bare Mo(110), reaction [O]* + Ru(tmm)(CO)3 → [O]Ru(tmm)(CO)2* + CO (Ru(tmm)(CO)3 = tricarbonyl(trimethylenemethane)ruthenium) at a full inhibitor layer of acetic acid (bound by AcOH → C2H3O* + O* + ½ H2; 3.9 per nm²), less one molecule per cell,, 1.54 nm² cell by rev-vdW-DF2//r²SCAN+rVV10 (remark: not checked against measurements; from a constrained structure, not a true saddle; the top may be a constrained point on the way into the layer) => energy of the transition state with respect to the separated reactants 0.31 eV
β-Si3N4(0001) with 6.0 NH2 and 6.0 NH per nm², reaction N-H* + HfCl4 → N-HfCl3* + HCl (first ligand exchange), 1.50 nm² cell by r²SCAN+rVV10 (remark: this method missed its lab check on barriers; a lower path may exist) => ETS − E(separated reactants) -0.45 eV, reverse barrier relative to an intermediate state 0.76 eV